Simulation summary

According to HSE06-D3(BJ)//r2SCAN+rVV10 with a ωB97M-V cluster correction, the reaction O-WCl5* + NH3 → O-WCl4(NH2)* + HCl (co-reactant's ligand exchange; following O-H* + WCl6 → O-WCl5* + HCl; the grafted W is bonded to one O of the surface) on hydroxylated α-cristobalite SiO$_2$(101) (single silanols, 4.9 OH/nm²) (simulation cell of area 1.63 nm²) (remark: r2SCAN+rVV10 missed its lab check on barriers) has a largest minimum-to-saddle energy rise of 1.22 eV, an E$_{TS}$ relative to the separated reactants of 0.61 eV and a reverse activation barrier, highest minimum-to-saddle-point rise of 1.11 eV.